{"formula": "Mn₁₂Si₃Ge", "sg": "#221", "xc": "r2SCAN", "remark": "doubtful: the cells may be in different spin or electronic states, so their differences needn't come from the stated change", "net magnetic moment μ [μB per atom]": 0.2}
{"formula": "Pb₆S₄SeTe", "sg": "#8", "case": "V_Pb⁰ center (next to 1 S, 2 Se and 2 Te), 36-atom cell, from the pure elements", "xc": "mBEEF", "remark": "doubtful: it includes the strain energy of another functional's geometry", "formation enthalpy [eV]": 1.6}
{"formula": "Ta5W4Zn", "sg": "P4/mmm", "case": "(101) surface, 6.3 Å film", "xc": "PBEsol", "work function Φ [eV]": 4.1}
{"formula": "ScSe", "sg": "P-6m2", "case": "(11-20) surface, 9.0 Å film", "xc": "rMS-RPBEl", "remark": "doubtful: it includes the strain energy of another functional's geometry", "surface energy σ [J m⁻²]": 0.7}